HfZrO4 (Pc), Pt on Hf's site, polar orthorhombic phase, Hf and Zr in alternate (001) planes, charge -1, spin 1/2, about C1 symmetry, nucleus: Pt with 5 O at 2.02 to 2.20 Å, part of the defect and with the most spin
functional: HSE06
remark: transition-metal guests' couplings missed their lab check; much of the isotropic part may be the PAW potential's error; the orbital term is left out, and may be large
isotropic hfcc for ¹⁹⁵Pt: 1571 MHz

Si, Pt-Ga pair (Pt(Si)–Ga(Si)), charge 0, spin 1/2, about Cs symmetry, nucleus: Pt with 3 Si at 2.33 to 2.35 Å and 1 Ga at 2.50 Å, part of the defect and with the most spin
functional: PBEsol on HSE06 geometries
remark: transition-metal guests' couplings missed their lab check; much of the isotropic part may be the PAW potential's error; the orbital term is left out, and may be large
isotropic hfcc for ¹⁹⁵Pt: -102 MHz

beta-Ga2O3 (C2/m), Pt on Ga's site, charge 0, spin 1/2, on the Ga site with 6 O at a mean 2.00 Å, about C1 symmetry, nucleus: Pt with 6 O at 2.01 to 2.29 Å, part of the defect and with the most spin
functional: PBEsol on HSE06 geometries
remark: transition-metal guests' couplings missed their lab check; much of the isotropic part may be the PAW potential's error; the orbital term is left out, and may be large
isotropic hfcc for ¹⁹⁵Pt: 303 MHz